Simulation summary

formula & symmetry & case & theory & remark & result \\
\hline
VCrP & P-62m & on the lattice of TiCrP & LDA & - & DOS within ~0.2 eV of E$_F$ 1.082 states/eV per atom \\
Ce$_3$FeIn & Pm-3m & - & PET-OMat-S (machine-learned potential) & without LO-TO splitting & highest-frequency Γ mode without LO–TO splitting 126 cm⁻¹ \\
Ag$_2$SnBiTe$_4$ & Imma & Imma order with 46% unlike pairs & WC & - & DOS within ~0.4 eV of E$_F$ 0.323 states/eV per atom \\
MnPd$_5$Si & P4/mmm & - & MACE-MPA-0 (machine-learned potential) & - & second-order elastic constant C$_{44}$ 65.99 GPa; polycrystalline Poisson's ratio ν (Hill average) 0.318; polycrystalline longitudinal sound velocity 4.956 km/s; polycrystalline shear wave velocity 2.562 km/s; Debye temperature derived from elastic moduli 343.2 K \\